DFT results

clean Ru(10$\bar{1}$0) compared with amorphous SiO$_{2}$ with an OH density of 4.1 nm⁻², initial uptake of HfCl4 with no inhibitor, precursor partial pressure 10 Pa | transition-state theory on rev-vdW-DF2//r2SCAN+rVV10 (no better than guessing on published processes) (remark: this method missed its lab check on sticking probabilities; first steps on ideal surfaces, not a film's selectivity; one patch of a glass that a learned potential made; the slab has a lower form; this approach missed its lab check on selectivity; uptake on Ru(10-10) may be too high) | log10 of the uptake rate ratio of Ru(10$\bar{1}$0) to SiO$_{2}$ at 150 °C 0.1 | log10 of the uptake rate ratio of Ru(10$\bar{1}$0) to SiO$_{2}$ at 250 °C 0.4 | log10 of the uptake rate ratio of Ru(10$\bar{1}$0) to SiO$_{2}$ at 350 °C 1.0